r²SCAN+rVV10 predicts that an adsorbed Au monomer on clean HfO$_{2}$($\bar{1}$11) (monoclinic phase) has a nearest-neighbor O distance at the lowest-energy site of 2.19 Å, an adatom z coordinate at its ground-state site, with the clean surface's topmost atom at z = 0 of 1.06 Å, a Bader charge at the most stable site of -0.12 e and an adatom spin moment magnitude (Hirshfeld) at the preferred adsorption site of 0.66 Bohr magnetons.
r²SCAN molecular dynamics predicts that one impact of a neutral 25 eV Ar atom on α-quartz SiO$_{2}$(0001) (9.7 geminal silanols per nm²) with 6.3 OH per nm² replaced by Cl (normal incidence, aimed 0.1 Å from the highest Si atom, on a line passing 1.97 Å from Cl 2.7 Å above the top and 1.32 Å from H 1.7 Å above the top, slab at 0 K) (remark: not checked against measurements; the total energy wasn't well conserved; one trajectory, not a mean) has an exit energy of the reflected Ar of 0.86 eV, a final-to-initial energy ratio of scattered Ar of 3.4 %, a kinetic energy of the HCl (loose before the impact) ejected from the front of 1.69 eV and a rotational and vibrational kinetic energy of the HCl (loose before the impact) ejected from the front (as it comes clear) of 0.01 eV.